| crystal | functional | remark | E_exch, barrier for swapping with a top-layer atom [eV] |
|---|---|---|---|
| a single Mo adatom on Ti(0001) | DFT-PBEsol | the same calculation in r2SCAN+rVV10 missed its lab check on barriers; the search for paths was incomplete; a saddle lies slightly off the traced path; the program warned about an electronic state; functionals disagree on its spin | 0.633 |
| W adatom (single) on W(110), top layer W_3Bi in composition | r2SCAN+rVV10 | not checked against measurements; the adatom is metastable, as it's lower once it enters or rearranges the surface; it may sink or react before it hops; the added element's arrangement is assumed | 0.706 |
| a single Cu adatom on two layers of pseudomorphic Ag on Mo(110) | r2SCAN+rVV10 | not checked against measurements; a lower route may have been missed; the added element's arrangement is assumed | 0.744 |
| Ir adatom (single) on Ir(111), top layer Ir_3Si in composition | RPBE | not checked against measurements; probably depends on the cell's size; the added element's arrangement is assumed | 0.329 |
| single Ru adatom on a pseudomorphic Ni monolayer on Ru(0001) | r2SCAN+rVV10 | not checked against measurements; the adatom is metastable, as it's lower once it enters or rearranges the surface; it may sink or react before it hops; it's partly embedded in the top layer; the program warned about an electronic state; the added element's arrangement is assumed | 0.249 |
| single Ta atom adsorbed on Al(111) | r2SCAN+rVV10 | this method missed its lab check on barriers; a lower route may have been missed | 0.639 |